Computed values

rhombohedral AlLaO3, La self-interstitial (La_i), in the growth that favours it most; r²SCAN with HSE06 band edges; defect formation enthalpy with the Fermi energy at midgap 8.43 eV
SnMg2GeP4 (I-4), Ge-on-Sn antisite defect (Ge_Sn), in the growth that favours it most; r²SCAN with HSE06 band edges; defect formation enthalpy with the Fermi energy at midgap 0.08 eV
ordered Ga0.2Al0.8P (Imm2), P-on-Ga antisite defect (P_Ga), in the growth that favours it most; r²SCAN with HSE06 band edges; defect formation enthalpy with the Fermi energy at midgap 1.50 eV
Li2Rb2SiO4 (P-1), substitutional F on the O site (F_O), site 2i at 0.23 0.21 0.9, in the growth that favours it most; r²SCAN with HSE06 band edges; defect formation enthalpy with the Fermi energy at midgap 0.21 eV
Y2(CN2)3 (C2/m), interstitial Cu, in the growth that favours it most; r²SCAN with HSE06 band edges; defect formation enthalpy with the Fermi energy at midgap 1.54 eV
Mg2B24C (P-4n2), substitutional Si on the C site (Si_C), in the growth that favours it most; r²SCAN with HSE06 band edges; defect formation enthalpy with the Fermi energy at midgap 1.37 eV
gamma-BiB3O6, substitutional N on the O site (N_O), site 4e at 0.15 0.63 0.62, in the growth that favours it most; r²SCAN with HSE06 band edges; defect formation enthalpy with the Fermi energy at midgap 2.10 eV
Zn3Ca3Te2O12 garnet, substitutional La on the Ca site (La_Ca), in the growth that favours it most; r²SCAN with HSE06 band edges; defect formation enthalpy with the Fermi energy at midgap -0.66 eV
ScSiTe3 (P-31m), substitutional I on the Te site (I_Te), in the growth that favours it most; r²SCAN+rVV10 with HSE06 band edges; defect formation enthalpy with the Fermi energy at midgap 0.86 eV
CuErS2 (Pnma), H interstitial (H_i), in the growth that favours it most; r²SCAN with HSE06 band edges; defect formation enthalpy with the Fermi energy at midgap 1.72 eV
CdCuAgGeSe4 (I-4), Ag-on-Cd antisite defect (Ag_Cd), in the growth that favours it most; r²SCAN+rVV10 with HSE06 band edges; defect formation enthalpy with the Fermi energy at midgap 0.34 eV
chalcopyrite GaAgS2 (I-42d), S-on-Ga antisite defect (S_Ga), in the growth that favours it most; r²SCAN with HSE06 band edges; defect formation enthalpy with the Fermi energy at midgap 2.23 eV